Calculated properties

[GLLB-SC] Ge2SiN4 (Cc, No. 9), shear strain of +3.38% between the [010] and [001] directions (remark: doubtful): hole mass (harmonic mean over directions) = 1.388 m_e
[DFT (PBEsol)] Hf5SiN8 (R-3m, No. 166) (remark: doubtful): hole mass (harmonic mean over directions) = 0.606 m_e
[DFT (PBEsol)] GeSiN2O (P2_1, No. 4), +0.75% (100) biaxial strain (remark: doubtful): hole mass (harmonic mean over directions) = 7.090 m_e
[DFT (PBE)] barium lead hafnium oxide (Ba2PbHf3O9) (P4/mmm, No. 123) (remark: doubtful): hole mass (harmonic mean over directions) = 1.661 m_e
[rev-vdW-DF2] ScGe2SbTe5 (P3m1, No. 156), -0.75% (0001) biaxial strain: hole mass (harmonic mean over directions) = 0.136 m_e, energy relative to the unstrained cell = 0.901 meV/atom, mean in-plane stress, positive in tension = -0.634 GPa
[r2SCAN+D3(BJ)] PNbS4 (Cm, No. 8): hole mass (harmonic mean over directions) = 0.688 m_e
[DFT (PBE)] Na2TaNbO6 (R3) (remark: doubtful): hole mass (harmonic mean over directions) = 3.247 m_e
[AM05] Li2VNbO6 (Amm2) (remark: doubtful): hole mass (harmonic mean over directions) = 3.061 m_e
[DFT (PBE)] Ge3Si13 (Cm): hole mass (harmonic mean over directions) = 0.185 m_e
[r2SCAN+rVV10] strontium scandium copper sulfide (SrScCuS3) (Cmcm, No. 63): hole mass (harmonic mean over directions) = 0.629 m_e
[DFT (PBE)] K3P (potassium phosphide) (P6_3/mmc, No. 194), shear strain of +5.4% between the [1-100] and [0001] directions (remark: doubtful: the gap is so narrow that the bands may be inverted): hole mass (harmonic mean over directions) = 1.632 m_e
[DFT (PBEsol)] barium strontium hafnium oxide (BaSrHf2O6) (Imm2, No. 44), shear strain of +3.38% between the [100] and [010] directions (remark: doubtful): hole mass (harmonic mean over directions) = 2.558 m_e
[DFT (PBE)] zinc-blende AlP (F-43m), +1.6% biaxial strain in the (111) plane: hole mass (harmonic mean over directions) = 0.346 m_e, energy relative to the unstrained cell = 5.882 meV/atom, mean in-plane stress, positive in tension = 2.808 GPa
[DFT (PBE)] Zn5PbSeTe5 (P3m1, No. 156) (remark: doubtful: the gap is so narrow that the bands may be inverted): hole mass (harmonic mean over directions) = 0.266 m_e
[GFN1-xTB (tight binding)] SnSi11 (Cm): hole mass (harmonic mean over directions) = 0.255 m_e
[r2SCAN meta-GGA] Sn3Si3N8 (R3, No. 146) (remark: doubtful): hole mass (harmonic mean over directions) = 1.746 m_e
[DFT (PBEsol)] lithium carbide (LiC) (Immm, No. 71), +3% (010) biaxial strain: hole mass (harmonic mean over directions) = 1.758 m_e, energy relative to the unstrained cell = 5.251 meV/atom, mean in-plane stress, positive in tension = 2.569 GPa
[DFT (PBE)] CsO (cesium peroxide) (Immm, No. 71), same cell size and shape as RbO: hole mass (harmonic mean over directions) = 1.302 m_e
[r2SCAN meta-GGA] strontium calcium fluoride (Sr2CaF6) (Immm, No. 71), at 5 GPa (remark: doubtful): hole mass (harmonic mean over directions) = 2.431 m_e
[DFT (PBEsol)] Ge3Si3N8 (P-6, No. 174), -3% (0001) biaxial strain: hole mass (harmonic mean over directions) = 1.305 m_e, mean in-plane stress, positive in tension = -14.32 GPa
[rev-vdW-DF2] lead hafnium zirconium oxide (Pb2HfZrO6) (R3m, No. 160), at 6 GPa: hole mass (harmonic mean over directions) = 0.700 m_e
[DFT (PBEsol)] BaCl2 (Pnma), -0.75% biaxial strain in the (100) plane (remark: doubtful): hole mass (harmonic mean over directions) = 1.087 m_e
[r2SCAN+D3(BJ)] AlBN2 (Pmm2, No. 25) (remark: doubtful): hole mass (harmonic mean over directions) = 1.097 m_e
[DFT-LDA] ZrHf2S2Se4, two-dimensional crystal, +2.25% in-plane uniaxial strain perpendicular to the shortest lattice vector: hole mass (harmonic mean over directions) = 0.189 m_e